First-principles data

compound  system  theory  remark  ¹⁷O QCC (C_Q) [MHz]
amorphous InGaZnO4 (cooled at 270 K/ps)  O atom (bonded to 1 Ga and 2 Zn; 3.60 Å from the defect) at interstitial H (charge +1; as a hydroxyl; nearest metals Ga at 2.5 Å, Ga at 2.6 Å, Ga at 2.7 Å, In at 2.8 Å and Zn at 2.8 Å)  HSE06 on r²SCAN geometries  such values missed their lab check; a learned potential made the glass  4.11